Computed values

A (110)-oriented slab of Cu2PdPt (with a thickness of about 8 Å) was studied in PBEsol, where its unit-cell edge length a equals 4.199 Å, its b lattice parameter equals 5.938 Å, its average nearest-neighbor distance ⟨dNN⟩ equals 2.548 Å and its out-of-plane distance between the outermost atoms equals 6.404 Å.
Within r2SCAN, Pt2SiY (space group #62) is found to have a unit-cell edge length a of 7.311 Å, a b lattice parameter of 6.926 Å, a c of 5.511 Å, a ρ_calc of 12.07 g/cm3, an average nearest-neighbor distance ⟨dNN⟩ of 2.594 Å and a shortest interatomic distance of 2.472 Å.
A gallium dopant on a beryllium site (next to 10 Be, 1 Ni and 3 Zn) in Be6NiZn (space group #166) (sublattice concentration 1/24) was studied in r2SCAN, where its unit-cell edge length a equals 3.698 Å, its c equals 18.56 Å, its mean dopant–neighbour distance over the 14 closest atoms equals 2.529 Å and its atomic volume change ΔΩ/Ω0 equals 3.217 %.
Cu4PdZn5 (space group #123) was studied in r2SCAN, where its unit-cell edge length a equals 2.959 Å, its c equals 14.56 Å, its ρ_calc equals 8.956 g/cm3, its average nearest-neighbor distance ⟨dNN⟩ equals 2.539 Å and its shortest interatomic distance equals 2.527 Å.
Within rVV10, an antimony dopant on a selenium site in Nb3SeTe7W (space group #8) (sublattice concentration 1/4) (remark: doubtful: the cells may differ in a second way, such as a distortion that only some of them made, so their differences needn't come from the stated change) is found to have a unit-cell edge length a of 6.382 Å, a b lattice parameter of 3.685 Å, a c of 27.63 Å and an atomic volume change ΔΩ/Ω0 of 0.114 %.
A lead dopant on a silver site in Ag2Mg13 (space group #2) (sublattice concentration 1/6) was studied in r2SCAN, where its unit-cell edge length a equals 5.832 Å, its b lattice parameter equals 7.742 Å, its c equals 7.938 Å, its mean dopant–neighbour distance over the 9 closest atoms equals 3.102 Å and its atomic volume change ΔΩ/Ω0 equals 1.462 %.
P substituting for Te in AgCd2AlTe4 (space group I-42m) (1 in 16) was studied in r2SCAN, where its unit-cell edge length a equals 6.432 Å, its c equals 12.46 Å, its mean dopant–neighbour distance over the 4 closest atoms equals 2.454 Å and its atomic volume change ΔΩ/Ω0 equals -2.236 %.
Within PBEsol, Co3GaAl2 (space group P4/mmm) is found to have a unit-cell edge length a of 2.830 Å, a c of 8.471 Å, a ρ_calc of 7.353 g/cm3, an average nearest-neighbor distance ⟨dNN⟩ of 2.447 Å and a shortest interatomic distance of 2.445 Å.
A silicon dopant on an arsenic site in AsCuO4Tl2 (space group #4) (sublattice concentration 1/4) was studied in HSE06, where its unit-cell edge length a equals 7.005 Å, its b lattice parameter equals 5.193 Å, its c equals 9.239 Å, its mean dopant–neighbour distance over the 4 closest atoms equals 1.641 Å and its atomic volume change ΔΩ/Ω0 equals 1.883 %.
S substituting for O (next to 1 Nb) in InNbO4 (space group P2/c) (1 in 16) was studied in HSE06, where its unit-cell edge length a equals 4.956 Å, its b lattice parameter equals 5.913 Å, its c equals 5.175 Å, its average nearest-neighbor distance at the doped site equals 2.378 Å and its atomic volume change ΔΩ/Ω0 equals 5.088 %.
Within r2SCAN, a carbon dopant on a nitrogen site (next to 1 Al and 3 Ga) in Al2Ga3InN6 (space group #157) (sublattice concentration 1/18) is found to have a unit-cell edge length a of 5.574 Å, a c of 5.228 Å, a mean dopant–neighbour distance over the 4 closest atoms of 1.981 Å and an atomic volume change ΔΩ/Ω0 of 0.821 %.
Within r2SCAN, a rhodium dopant on a silicon site in bismuth orthosilicate (Bi4Si3O12) (space group #220) (sublattice concentration 1/6) is found to have a unit-cell edge length a of 10.36 Å, a mean dopant–neighbour distance over the 4 closest atoms of 1.888 Å and an atomic volume change ΔΩ/Ω0 of 1.483 %.